TaN (space group P-6m2), F diffusing interstitially
functional: r2SCAN+rVV10 on rescaled r2SCAN geometries
remark: not checked against measurements; a lower path may have been missed
Em along [001] (no ZPE): 3.80 eV
diffusion barrier along [001] with r2SCAN zero-point correction: 3.76 eV

VN (space group P-6m2), H diffusing interstitially
functional: r2SCAN+rVV10 on rescaled r2SCAN geometries
remark: not checked against measurements
Em along [001] (no ZPE): 0.95 eV
diffusion barrier along [001] with r2SCAN zero-point correction: 0.84 eV

Ti2N (space group P42/mnm), F migration by the interstitial mechanism
functional: RPBE on rescaled r2SCAN geometries
remark: not checked against measurements
Em along [001] (no ZPE): 0.11 eV
diffusion barrier along [001] with r2SCAN zero-point correction: 0.11 eV

IrO2 (space group P4_2/mnm), F diffusing interstitially
functional: r²SCAN
remark: not checked against measurements
Em along [001] (no ZPE): 0.37 eV
ZPE-corrected diffusion barrier along [001]: 0.34 eV